{"formula": "TiO2-II", "case": "+2.4% biaxial strain in the (010) plane, other dimensions held", "xc": "DFT (PBEsol)", "⟨dNN⟩ [Å]": 1.896, "shortest bond length from Ti to its first coordination sphere [Å]": 1.896, "maximum first-shell Ti–neighbour separation r_max [Å]": 2.113}
{"formula": "rhombohedral RuPtNi2", "sg": "No. 166", "case": "on the lattice of CoPtNi2", "xc": "DFT (PBEsol)", "⟨dNN⟩ [Å]": 2.508, "⟨dNN⟩ (Ru site, 12-fold coordination) [Å]": 2.536}
{"formula": "rock-salt TaC", "case": "+1.5% uniaxial strain along [111], other dimensions held", "xc": "DFT (PBEsol)", "⟨dNN⟩ [Å]": 2.233, "shortest bond length from C to its first coordination sphere [Å]": 2.233, "maximum first-shell C–neighbour separation r_max [Å]": 2.233}
{"formula": "tetragonal Y2CoGa8", "sg": "No. 123", "case": "+2.4% biaxial strain in the (110) plane, other dimensions held", "xc": "DFT (LDA)", "⟨dNN⟩ [Å]": 2.702, "shortest bond length from Co to its first coordination sphere [Å]": 2.446, "maximum first-shell Co–neighbour separation r_max [Å]": 2.446}
{"formula": "zinc-blende GaSb", "sg": "F-43m", "case": "on the lattice of AlSb", "xc": "DFT (PBEsol)", "⟨dNN⟩ [Å]": 2.671, "⟨dNN⟩ (Ga site, 4-fold coordination) [Å]": 2.671}
{"formula": "SnSiSe2F2", "sg": "Pmn21", "case": "on the lattice of SnSiS2F2", "xc": "rev-vdW-DF2", "⟨dNN⟩ [Å]": 2.073, "first-shell ⟨d⟩ at the Se site [Å]": 2.345}
{"formula": "GeSiO3", "case": "2D form", "xc": "DFT (PBEsol)", "⟨dNN⟩ [Å]": 1.818, "geometric thickness (center to center of the outermost atoms) [Å]": 4.043, "lattice parameter a [Å]": 4.640, "⟨dNN⟩ (Si site, 6-fold coordination) [Å]": 1.779}
{"formula": "FeCoPdAu", "sg": "Pmmm", "case": "on the lattice of FeCoPdNi", "xc": "DFT (PBEsol)", "⟨dNN⟩ [Å]": 2.531, "⟨dNN⟩ (Au site, 12-fold coordination) [Å]": 2.560}